Computed values

Within HSE, TlCuIO6 (P312) is found to have a magnitude of the largest Cu magnetic moment within atomic spheres of 0.77 μ_B. Cr3RuIr4 (Pmma) was studied in r²SCAN, where its calculated energy band gap equals 0.00 eV. Within r²SCAN, MgIr2B2 (Fddd) is found to have a wavelength at the reflectance minimum of 460 nm and a minimum reflectance of the dip of 32 %. Na4Cr2O8·3H2O (Fdd2) was studied in r²SCAN, where its electron effective mass for density of states calculations equals 19 mₑ, its effective DOS N_c (T = 300 K) equals 2.1e+21 per cm³, its energy separation to the next conduction band equals 0.00 eV, its effective mass of a hole (m*_h) equals 18 mₑ, its m_h* (DOS) equals 18 mₑ and its N_V (300 K) equals 2e+21 per cm³. Within r²SCAN+rVV10, C16H12ClFO3S (P-1) is found to have an energy above hull (E_hull) of 252 meV/atom, a cohesive energy per atom of 5.08 eV per atom and a ρ of 1.62 g cm⁻³. LaPdSi3 (P2/m) was studied in r²SCAN, where its V_zz at the La nucleus equals 2.32 ×10²¹ V/m², its (V_xx − V_yy)/V_zz at the La site equals 0.98, its modulus of the lanthanum nuclear quadrupole coupling e²Qq/h equals 11.6 MHz, its maximum lanthanum nuclear quadrupole resonance (NQR) frequency equals 2.22 MHz, its V_zz at the Pd nucleus equals -4.84 ×10²¹ V/m² and its (V_xx − V_yy)/V_zz at the Pd site equals 0.29. Within r²SCAN, Sc2SiSe (P4/mmm) is found to have an average QTAIM charge of Sc of 1.59 e, an average QTAIM charge of Si of -1.75 e and an average QTAIM charge of Se of -1.43 e. LaRh2Zn3 (P6/mmm) was studied in r²SCAN, where its number of electrons in occupied 5d states per La atom equals 2.4, its normalized first moment of the occupied La 5d projected density of states about E_F equals -2.53 eV, its number of electrons in occupied 4f states per La atom equals 0.2, its normalized first moment of the occupied La 4f projected density of states about E_F equals -1.88 eV, its number of electrons in occupied 4d states per Rh atom equals 8.7 and its normalized first moment of the occupied Rh 4d projected density of states about E_F equals -2.12 eV. Within r²SCAN, La3Cu2Zn (P4/mmm) is found to have an electronic density of states at the Fermi level N(E_F) of 0.85 per eV per atom. Within r²SCAN, La4AlSn8 (Pmm2) is found to have a distance between the nearest aluminum and tin atoms of 2.61 Å, a distance between nearest tin atoms of 2.94 Å, a distance between the nearest lanthanum and tin atoms of 3.28 Å and a distance between the nearest lanthanum and aluminum atoms of 3.47 Å. CaSbF6 (R-3) was studied in r²SCAN, where its distance between the nearest antimony and fluorine atoms equals 2.04 Å and its distance between the nearest calcium and fluorine atoms equals 2.26 Å. Within r²SCAN+U shifted to the HSE06 gap, 4H-BaMnO3 is found to have a real part of the refractive index at 589 nm with the electric field perpendicular to c of 2.40 and an index of refraction for c-polarized light (589 nm) of 2.56.